First-principles data

When Mn2Cu5GaAs2 [I4/mmm, no. 139] is calculated with r²SCAN+rVV10, the cell volume per atom is 14 A^3/atom.